DFT results

MoSiC₂ (space group No. 156)
functional: PBEsol
cell parameter a: 3.096 Å
unit-cell parameter c: 10.98 Å

BaTeO₄ (space group No. 88)
functional: revPBE
remark: doubtful
hole eff. mass (directional harmonic avg.): 3.229 mₑ

TiWAl₆ (space group No. 123), Hf(Ti) center, 1 out of 4
functional: r2SCAN
density of states within about 0.4 eV of the Fermi energy: 0.291 states/eV per atom

ordered In₀.₆Ga₀.₄As(112̄0) surface (space group No. 8), 4.2 Å slab
functional: WC
remark: doubtful: it includes the strain energy of another functional's geometry
specific surface energy: 0.5 J/m²